{"compound": "MoNb₂TaW", "space_group": "Amm2, orthorhombic", "method": "DFT (r2SCAN)", "Ta–neighbour distance averaged over the 8 closest atoms [Å]": 2.808}